Calculated properties

When subsurface hydrogen occupying an interstitial position in Rh(100) (most favorable subsurface site in the top 2.15 Å for the most weakly adsorbed atom at a coverage of 10.4 H atoms per nm² (6 per supercell), the rest left on the surface) is calculated with BEEF-vdW on rescaled rev-vdW-DF2 geometries (remark: the same calculation in rev-vdW-DF2 missed its lab check on pure metals), the energy relative to H on the surface is 0.77 eV.